With a search for surface states (r2SCAN+rVV10), we obtain for ordered Mg0.125Cd0.875Te (F-43m, #216) a calculated energy gap at the crystal face of 1.36 eV. Calculations on BaC2O2N2 (R-3c, #167) with r²SCAN yield an enthalpy of formation of -1.37 eV atom⁻¹. With r2SCAN+U, we obtain for Cu5PdGe5O14(CO4) (P1, #1) an enthalpy of formation of -1.32 eV atom⁻¹. With r²SCAN, we obtain for NaBaB6Se(100) (C2221, #20) (remark: may be polar) an E_surf of 0.65 J/m². With r²SCAN, we obtain for CaNi2Zn3(20-21) (P6/mmm, #191) (spin polarisation off) a workfunction of 3.54 eV. With r²SCAN, we obtain for NiRh2 (Immm, #71) a ρ_calc of 11.40 g cm⁻³, a ΔE vs. competing phases of 42 meV/atom, a crystal binding energy relative to isolated atoms of 5.14 eV atom⁻¹ and a total DOS at the Fermi energy of 1.39 per eV per atom. Calculations on LiAuO2(10-1) (C2/m, #12) with r²SCAN yield an E_surf of 0.35 J/m². Calculations on Sc3In2Te6 (C2/m, #12) with r2SCAN+rVV10 yield a ρ_calc of 5.54 g cm⁻³, a ΔE vs. competing phases of 42 meV/atom, a crystal binding energy relative to isolated atoms of 4.06 eV atom⁻¹ and a total DOS at the Fermi energy of 0.29 per eV per atom. Calculations on CsCaSiTe3(0001) (P-31m, #162) with HSE06, as a correction to r2SCAN+rVV10 yield an IP (HSE06) of 2.78 eV and a hybrid-functional (HSE06) electron affinity at the most stable facet of 0.10 eV. With r²SCAN, we obtain for TiCr2 (P4/nmm) a ρ_calc of 5.83 g cm⁻³, a ΔE vs. competing phases of 59 meV/atom, a crystal binding energy relative to isolated atoms of 3.81 eV atom⁻¹ and a total DOS at the Fermi energy of 0.56 per eV per atom. Calculations on Al2TeS2 (I41md, #109) with r2SCAN+rVV10 yield an enthalpy of formation of -1.02 eV atom⁻¹. With r²SCAN, we obtain for Co24Ni5 (I-43m, #217) a modulus of rigidity of 61 GPa and an E of 166 GPa. Calculations on Ba4Sc6O13 (Iba2, #45) with HSE06 yield a calculated electronic band gap of 4.86 eV. With LDA, we obtain for SmPt2Ge(110) (Pnma, #62) a workfunction of 4.34 eV. With r2SCAN+U+rVV10, we obtain for CuSiO3 (P-62m, #189) (remark: the magnetic order is undecided) a maximum local magnetic moment of 0.74 μB, a magnetization of 0.06 T and an energy change from FM to the most stable non-FM ordering of -1 meV per magnetic atom. Calculations on rock-salt HfC (Fm-3m) with r²SCAN yield a ρ_calc of 12.66 g cm⁻³, a crystal binding energy relative to isolated atoms of 8.07 eV atom⁻¹ and a total DOS at the Fermi energy of 0.115 per eV per atom. As measured, it has a density of 12.3 g/cm³ (fcc) and a cohesive energy of 8.05 eV per atom (cubic, atomization energy from thermochemical data at 298 K). With HSE06 with spin-orbit coupling, we obtain for ordered CdSiSb0.5As1.5 (C2, #5) a conduction-band-edge spin splitting calculated with HSE06 of 0.000 meV, a CBM k-linear spin-splitting strength (HSE06+SOC) of 0.11 eV Å, a Rashba contribution to the spin texture at the conduction band edge (HSE06) of 51 %, a uniaxial spin fraction at the CB edge (HSE06) of 72 %, an overall proportion of CBM spin polarization along one axis from HSE06 of 72 % and a HSE06 VBM valley splitting of 0.000 meV. Calculations on Ti4Ru3Pt(001) (Pmmm, #47) (sites: 2) with RPA, on RPBE's structures yield a ΔE_ads of CO at the RPA level of -1.75 eV. Calculations on Sr3Nb2O7 (I4/mmm, #139) with r2SCAN+rVV10 yield a net magnetic moment μ of 0.00 μB/atom. Calculations on cubic perovskite SrGeO3 with r²SCAN yield a ρ_calc of 6.29 g cm⁻³, a ΔE vs. competing phases of 84 meV/atom and a crystal binding energy relative to isolated atoms of 5.28 eV atom⁻¹. Measurements on SrGeO3 (triclinic, P-1) find a density of 4.47 g/cm³ (direct density measurement). Calculations on ZnBeO2 (Pna21) with HSE06 yield a calculated electronic band gap of 4.77 eV. With r²SCAN, we obtain for V3Ni6Al(001) (P21/m, #11) a workfunction of 4.05 eV. Calculations on Li4Zn3S5 (I-4m2) with r²SCAN yield an enthalpy of formation of -1.20 eV atom⁻¹. With r²SCAN, we obtain for AcGaThN2 (P21/m) a net magnetic moment μ of 0.00 μB/atom. Calculations on Hg2CdSe2S (Cmc21) with r2SCAN+rVV10 yield a B0 of 56 GPa. Calculations on HfZr2Ge(310) (P42/n, #86) with r²SCAN yield a workfunction of 3.49 eV. With r²SCAN, we obtain for Hf3Zr5O15 (Fmm2, #42) a ρ_calc of 7.65 g cm⁻³, a ΔE vs. competing phases of 79 meV/atom and a crystal binding energy relative to isolated atoms of 7.53 eV atom⁻¹. Calculations on ReI3 (Pmmn, #59) with r2SCAN+rVV10 (remark: the magnetic order is undecided) yield a net magnetic moment μ of 0.25 μB/atom. With the study of adsorption in HSE06 (starting from r2SCAN's structures), we obtain for Nb4N5(001) (P-4m2, #115) a ΔE_H* (HSE06) of -1.45 eV. Calculations on LiDyO2(10-14) (R-3m, #166) (against: CdTe) with r2SCAN+rVV10 (remark: the crystal distorts in a learned potential; 4f levels left out) yield an E_vac − E_VBM (semilocal DFT) of 5.10 eV and a depth of the conduction band minimum below the vacuum level in semilocal DFT of 0.22 eV. Calculations on TiSnBO3N (P3, #143) with r²SCAN yield a volume per atom of 15.3 Å³ per atom. With r2SCAN+rVV10, we obtain for Zr2N(101) (I41/amd, #141) an E_surf of 2.54 J/m².